Calculated properties

Within r2SCAN meta-GGA, W6Mo3Cr in P21/m, no. 11 is found to have a resistivity × MFP, worst axis of 10.3 ×10⁻¹⁶ Ω m². Within r2SCAN meta-GGA, Ba6Pd3Au in P21/m, no. 11 is found to have a resistivity × MFP, worst axis of 79.0 ×10⁻¹⁶ Ω m². Pd2AsTe in P21/c was studied in r2SCAN meta-GGA, where its resistivity × MFP, worst axis equals 30.7 ×10⁻¹⁶ Ω m². Within r2SCAN meta-GGA, HfPt12In3 in P4/mmm, no. 123 is found to have a resistivity × MFP, worst axis of 20.6 ×10⁻¹⁶ Ω m². Within r2SCAN meta-GGA, Sc2Rh5CuSi2 in P4/mbm, no. 127 is found to have a resistivity × MFP, worst axis of 34.6 ×10⁻¹⁶ Ω m². Pr12Re5C15 in P-62m was studied in r2SCAN meta-GGA, where its resistivity × MFP, worst axis equals 113 ×10⁻¹⁶ Ω m². Sr2AgSi3 in Fddd, no. 70 was studied in r2SCAN meta-GGA, where its resistivity × MFP, worst axis equals 178 ×10⁻¹⁶ Ω m². Ba4Au3 in C2/m, no. 12 was studied in r2SCAN meta-GGA, where its resistivity × MFP, worst axis equals 47.8 ×10⁻¹⁶ Ω m². Ba2Pd4InGe3 in P-4m2, no. 115 was studied in r2SCAN meta-GGA, where its resistivity × MFP, worst axis equals 25.4 ×10⁻¹⁶ Ω m². Ru4InSn6 in I-42m, no. 121 was studied in r2SCAN meta-GGA, where its resistivity × MFP, worst axis equals 71.1 ×10⁻¹⁶ Ω m². CuZrVS4 in Imma, no. 74 was studied in r2SCAN meta-GGA, where its resistivity × MFP, worst axis equals 103 ×10⁻¹⁶ Ω m² and its spin polarisation of the current equals 99 %. Within r2SCAN meta-GGA, Mn3B2 in P4/mbm, no. 127 is found to have a resistivity × MFP, worst axis of 13.2 ×10⁻¹⁶ Ω m² and a spin polarisation of the current of 10 %. Within r2SCAN meta-GGA, Sr2PtIn2 in C2/m, no. 12 is found to have a resistivity × MFP, worst axis of 58.8 ×10⁻¹⁶ Ω m². Within r2SCAN meta-GGA, MgAuAl2 in Cmcm, no. 63 is found to have a resistivity × MFP, worst axis of 18.6 ×10⁻¹⁶ Ω m². Within r2SCAN meta-GGA, Y2InN in Cmcm, no. 63 is found to have a resistivity × MFP, worst axis of 45.3 ×10⁻¹⁶ Ω m² and a spin polarisation of the current of 15 %. Hf4Rh3Zn in I4/mmm, no. 139 was studied in r2SCAN meta-GGA, where its resistivity × MFP, worst axis equals 17.4 ×10⁻¹⁶ Ω m². Within r2SCAN meta-GGA, Au3AlBi2 in Pm, no. 6 is found to have a resistivity × MFP, worst axis of 17.5 ×10⁻¹⁶ Ω m². Within r2SCAN meta-GGA, CaCu2Ga2 in P4/nmm, no. 129 is found to have a resistivity × MFP, worst axis of 22.5 ×10⁻¹⁶ Ω m². La2Ni3AgSb4 in P-4m2 was studied in r2SCAN meta-GGA, where its resistivity × MFP, worst axis equals 33.6 ×10⁻¹⁶ Ω m². CaPd4ZnSb2 in R-3m was studied in r2SCAN meta-GGA, where its resistivity × MFP, worst axis equals 46.0 ×10⁻¹⁶ Ω m². Ca2Cu2As3 in Cmcm, no. 63 was studied in r2SCAN meta-GGA, where its resistivity × MFP, worst axis equals 72.2 ×10⁻¹⁶ Ω m². VPd6Al in P4/mmm, no. 123 was studied in r2SCAN meta-GGA, where its resistivity × MFP, worst axis equals 31.1 ×10⁻¹⁶ Ω m². TiW2 in Fmmm, no. 69 was studied in r2SCAN meta-GGA, where its resistivity × MFP, worst axis equals 9.15 ×10⁻¹⁶ Ω m². Within r2SCAN meta-GGA, Nb3C2P in P63/mmc, no. 194 is found to have a resistivity × MFP, worst axis of 15.2 ×10⁻¹⁶ Ω m². HfFe5P3 in P21/m was studied in r2SCAN meta-GGA, where its resistivity × MFP, worst axis equals 36.4 ×10⁻¹⁶ Ω m² and its spin polarisation of the current equals -8 %. Within r2SCAN meta-GGA, Pr7Co6Al7 in P4/mbm, no. 127 is found to have a resistivity × MFP, worst axis of 66.6 ×10⁻¹⁶ Ω m². Within r2SCAN meta-GGA, Sc3AgO in I4/mcm, no. 140 is found to have a resistivity × MFP, worst axis of 55.2 ×10⁻¹⁶ Ω m². Zr2Pd2Cu2InGa in P-4m2 was studied in r2SCAN meta-GGA, where its resistivity × MFP, worst axis equals 20.4 ×10⁻¹⁶ Ω m². CaPd2Zn2 in I4/mmm was studied in r2SCAN meta-GGA, where its resistivity × MFP, worst axis equals 17.1 ×10⁻¹⁶ Ω m². ScNi3P2 in C2/m, no. 12 was studied in r2SCAN meta-GGA, where its resistivity × MFP, worst axis equals 32.6 ×10⁻¹⁶ Ω m². AuIn2Ga2 in P4/mbm, no. 127 was studied in r2SCAN meta-GGA, where its resistivity × MFP, worst axis equals 12.0 ×10⁻¹⁶ Ω m². Within r2SCAN meta-GGA, ZrZn5 in P6/mmm is found to have a resistivity × MFP, worst axis of 25.0 ×10⁻¹⁶ Ω m².